Calculated properties

Rb₂GeClBr₃ [Immm] by MACE-MPA-0 (machine-learned potential) → volume 37.1 A^3/atom
Na₂AuCoO₄ [Cm] by HSE12s (remark: doubtful) → reciprocal of the direction-averaged inverse hole effective mass 3.272 m_e
MgZr₃Pt₂AgAl₂ [Amm2] by PET-OMat-S (machine-learned potential) → formation energy per atom -0.69 eV/atom
Zn₄TaNbN₆ [Cm] by HSE06 → effective mass of electrons 0.72 m_e
MgPd₂As [Fm3̄m], on the lattice of MgPd2Sb by r²SCAN → mean nearest-neighbor separation 2.810 Å, average nearest-neighbor distance at the 8-coordinate As site 2.810 Å
HfTiPt2W2 [Imm2] by r²SCAN (remark: without LO-TO splitting) → top zone-centre optical mode 256 cm^-1
K2NaLiZn2S4 [C222] by PBEsol → total (electronic + ionic) dielectric constant 13.2
GaAlPN [P4̄m2] by r²SCAN → θ_D^el 589.1 K
Ag₃RhCu₆ [Pm] by PET-OMat-S (machine-learned potential) → G_VRH 41.46 GPa, E_VRH 112.3 GPa, highest Γ-point phonon frequency of the simulation cell 237.3 cm^-1, enthalpy of mixing ΔH_mix from the R3̄m end members Rh₂Cu₃ and Ag₂Cu₃ 38.87 meV per atom, Voigt-Reuss-Hill Poisson ratio ν_VRH 0.354, polycrystalline longitudinal sound velocity 4.375 km/s
LaPtAsO₆ [P312] by r²SCAN → crystal density 7.182 g/cm3, mean nearest-neighbor separation 1.930 Å, lattice parameter a 5.097 Å, c lattice constant 5.189 Å, average nearest-neighbor distance at the 6-coordinate As site 1.847 Å
Fr3ScF6 [I4/m] by PET-MAD-S 1.6+D3(BJ) (machine-learned potential) → formation energy per atom -3.49 eV/atom
AgTlInAlF6 [F-43m] by LAK → formation energy per atom -2.74 eV/atom